DFT results

Ba2SrB2O6 (space group C2/m), neutral Li interstitial, 33-atom cell, from the pure elements
functional: r²SCAN
defect formation energy: 1.5 eV

LaIrGeN, (100) thin film, film thickness ~10 Å, plane indexed on the ordered lattice
functional: GGA-PBEsol
work function Φ: 3.4 eV

Zr$_5$TiN$_6$ (space group #12)
functional: HSE
density of electronic states g(E) within roughly 0.4 eV on either side of the Fermi level: 0.327 states/eV per atom

Ag$_4$Cu (space group #139)
functional: rev-vdW-DF2
density of electronic states g(E) within roughly 0.4 eV on either side of the Fermi level: 0.261 states/eV per atom